Simulation summary

Within SOGGA11, a neutral vacant S site (site 3 of 4) in GeSb$_{4}$S$_{7}$ (P$\bar{3}$m1) (36-atom supercell, elemental reference states) (remark: doubtful: it includes the strain energy of another functional's geometry) is found to have a defect formation energy of 0.67 eV.
Within vdW-DF2, a neutral Al-on-Si antisite in CoAl$_{6}$Si$_{2}$ (P31m) (27-atom supercell, elemental reference states) (remark: doubtful: it includes the strain energy of another functional's geometry) is found to have a defect formation energy of 0.09 eV.
A neutral vacant Sn site (site 1 of 5) in ordered Sn$_{0.3125}$Ge$_{0.375}$Si$_{0.3125}$ (P1) (32-atom supercell, elemental reference states) was studied in HSE (remark: doubtful: it includes the strain energy of another functional's geometry), where its defect formation energy equals 2.92 eV.
A neutral vacant Sn site in MnFe$_{2}$Sn (R$\bar{3}$m) (32-atom supercell, elemental reference states) was studied in GGA-PBEsol (remark: doubtful), where its defect formation energy equals 1.71 eV.
A neutral Si vacancy in Ni5Si2 (Cccm) (28-atom cell, Si-rich) was studied in GGA-PBEsol (remark: doubtful: it relaxed to a cell whose proportions differ from the given one's by over 8%), where its defect formation energy equals 3.32 eV.
Within rev-vdW-DF2, a neutral vacant N site in Sr$_{2}$RuGaN (P4/mmm) (30-atom supercell, elemental reference states) (remark: doubtful: it includes the strain energy of another functional's geometry) is found to have a defect formation energy of 3.59 eV.
A neutral vacant Ir site in Y$_{3}$Ir$_{2}$Pd (Cmmm) (24-atom supercell, elemental reference states) was studied in LDA (remark: doubtful: it includes the strain energy of another functional's geometry), where its defect formation energy equals 1.46 eV.
Within GGA-PBEsol, a neutral La-on-Ca antisite (next to 12 Ca) in Ca3La2 (R-3m) (35-atom cell, Ca-rich) is found to have a defect formation energy of 0.36 eV.